Calculated properties

Crystal  Space group  Method  Magnetic moment per atom [μB/atom]
orthorhombic silver selenide (AgSe)  Pbca  r2SCAN  0.00